Ru2AlGa (space group P4/mmm) by DFT-r2SCAN => ρ_calc 9.277 g/cm3, mean nearest-neighbour distance 2.590 angstrom, average distance from Al to its 8 nearest neighbors 2.590 angstrom, average distance from Ga to its 8 nearest neighbors 2.590 angstrom
Sc3Pt2Sn3 (space group P-62m, #189) by DFT-r2SCAN => ρ_calc 8.963 g/cm3, mean nearest-neighbour distance 2.841 angstrom, a 7.442 angstrom, lattice constant c 3.404 angstrom, mean bond length between the Pt site and its 11 nearest neighbours 2.943 angstrom
As2Se2IBr (space group Pm, #6) by r2SCAN+D3(BJ) => ρ_calc 4.994 g/cm3, mean nearest-neighbour distance 2.619 angstrom, average distance from Br to its 3 nearest neighbors 2.920 angstrom, average distance from I to its 3 nearest neighbors 3.043 angstrom
LaAuZn2Ga (space group Imm2, #44) by DFT-r2SCAN => ρ_calc 8.860 g/cm3, mean nearest-neighbour distance 2.686 angstrom, a 4.407 angstrom, lattice parameter b 4.429 angstrom, lattice constant c 10.30 angstrom, mean bond length between the Ga site and its 5 nearest neighbours 2.563 angstrom
LuCuNO (space group P4/mmm, #123) by DFT-r2SCAN => ρ_calc 9.592 g/cm3, mean nearest-neighbour distance 2.141 angstrom, a 3.295 angstrom, lattice constant c 4.282 angstrom, mean bond length between the Cu site and its 6 nearest neighbours 2.267 angstrom
Ba5SrSe2Te4 (space group C2/m, #12) by DFT-r2SCAN => ρ_calc 4.915 g/cm3, mean nearest-neighbour distance 3.359 angstrom, a 8.436 angstrom, lattice parameter b 14.58 angstrom, lattice constant c 8.434 angstrom, lattice parameter β (conventional cell) 110.0 deg
MgGeZn2O4 (space group Pmm2) by rVV10 => ρ_calc 4.355 g/cm3, mean nearest-neighbour distance 2.001 angstrom, a 3.360 angstrom, lattice parameter b 7.085 angstrom, lattice constant c 4.673 angstrom, mean bond length between the Ge site and its 4 nearest neighbours 2.107 angstrom
HfTaAsP (space group P-6m2, #187) by DFT-r2SCAN => ρ_calc 10.87 g/cm3, mean nearest-neighbour distance 2.549 angstrom, a 3.687 angstrom, lattice constant c 12.08 angstrom, mean bond length between the Ta site and its 6 nearest neighbours 2.587 angstrom
PbF3 (space group Fm-3m) by DFT-r2SCAN => ρ_calc 4.821 g/cm3, mean nearest-neighbour distance 2.122 angstrom, a 8.996 angstrom, mean bond length between the Pb site and its 6 nearest neighbours 2.249 angstrom
Li2HgPbO4 (space group I-42m, #121) by DFT-HSE06 => ρ_calc 7.492 g/cm3, mean nearest-neighbour distance 2.045 angstrom, a 5.073 angstrom, lattice constant c 8.365 angstrom, mean bond length between the Hg site and its 4 nearest neighbours 2.253 angstrom
germanium ditelluride (space group P3121, #152) by DFT-HSE06 => ρ_calc 5.250 g/cm3, mean nearest-neighbour distance 2.609 angstrom, a 6.667 angstrom, lattice constant c 8.082 angstrom, mean bond length between the Te site and its 2 nearest neighbours 2.611 angstrom
Ge2S2SeTe (space group P3m1, #156) by r2SCAN+rVV10 => ρ_calc 5.139 g/cm3, mean nearest-neighbour distance 2.538 angstrom, a 3.521 angstrom, lattice constant c 12.52 angstrom, mean bond length between the Ge site and its 6 nearest neighbours 2.568 angstrom
TaMo2S5Se (space group P3m1, #156) by r2SCAN+D3(BJ) => ρ_calc 6.045 g/cm3, mean nearest-neighbour distance 2.437 angstrom, a 3.245 angstrom, lattice constant c 18.44 angstrom, mean bond length between the Ta site and its 6 nearest neighbours 2.448 angstrom
TaN (space group Pm-3m) by DFT-r2SCAN => ρ_calc 12.79 g/cm3, mean nearest-neighbour distance 2.117 angstrom, a 4.235 angstrom, mean bond length between the Ta site and its 4 nearest neighbours 2.117 angstrom; vs measured: TaN (hexagonal, P-62m): density 14.36 g/cm³ (theoretical (X-ray) density)
HfTi3N2 (space group Imma, #74) by DFT-r2SCAN => ρ_calc 7.412 g/cm3, mean nearest-neighbour distance 2.097 angstrom, a 6.168 angstrom, lattice parameter b 6.996 angstrom, lattice constant c 7.271 angstrom, average distance from Ti to its 3 nearest neighbors 2.099 angstrom
Zn3Al2O6 (space group R3m, #160) by DFT-r2SCAN => ρ_calc 5.003 g/cm3, mean nearest-neighbour distance 1.920 angstrom, a 3.100 angstrom, lattice constant c 41.40 angstrom, mean first-shell distance ⟨R⟩ for the Al site 1.932 angstrom
CdHgZn4Se6 (space group P3m1, #156) by DFT-HSE06 => ρ_calc 5.772 g/cm3, mean nearest-neighbour distance 2.510 angstrom, a 4.127 angstrom, lattice constant c 20.45 angstrom, mean bond length between the Se site and its 4 nearest neighbours 2.539 angstrom
MoRu3 (space group Pm-3m, #221) by DFT-r2SCAN => ρ_calc 11.83 g/cm3, mean nearest-neighbour distance 2.706 angstrom, average distance from Mo to its 12 nearest neighbors 2.706 angstrom
YZn3N3 (space group P63/mmc, #194) by DFT-HSE06 => ρ_calc 6.280 g/cm3, mean nearest-neighbour distance 2.101 angstrom, a 3.402 angstrom, lattice constant c 17.26 angstrom, mean first-shell distance ⟨R⟩ for the N site 2.086 angstrom
Ta4Zr2C3 (space group P3m1) by DFT-r2SCAN => ρ_calc 11.77 g/cm3, mean nearest-neighbour distance 2.218 angstrom, a 3.166 angstrom, lattice constant c 15.31 angstrom, mean bond length between the Zr site and its 3 nearest neighbours 2.304 angstrom
iron mononitride (space group I4/mmm, #139) by DFT-PBEsol => ρ_calc 7.222 g/cm3, mean nearest-neighbour distance 1.999 angstrom, a 2.835 angstrom, lattice constant c 3.998 angstrom, mean bond length between the Fe site and its 6 nearest neighbours 2.003 angstrom
Mn3Ni (space group Pm-3m, #221) by DFT-PBEsol (remark: doubtful) => ρ_calc 9.041 g/cm3, mean nearest-neighbour distance 2.439 angstrom, a 3.450 angstrom, mean bond length between the Ni site and its 12 nearest neighbours 2.439 angstrom
MgLaScCd (space group F-43m), +2% uniaxial strain along [100] by DFT-r2SCAN => ρ_calc 4.937 g/cm3, mean nearest-neighbour distance 3.251 angstrom, shortest Cd–X distance (X in the first shell) 3.245 angstrom, longest Cd bond length in the first coordination shell 3.300 angstrom, average transverse strain -0.571 %
CaY2Cu2Au (space group I4mm, #107) by DFT-r2SCAN => ρ_calc 6.805 g/cm3, mean nearest-neighbour distance 2.989 angstrom, a 4.989 angstrom, lattice constant c 21.26 angstrom, mean first-shell distance ⟨R⟩ for the Cu site 3.237 angstrom